Simulation summary

Task: estimate the r²SCAN+rVV10 result for Au2InTe3 (Cc, #9).
Answer: ρλ along the worst axis 42.0 ×10⁻¹⁶ Ω m²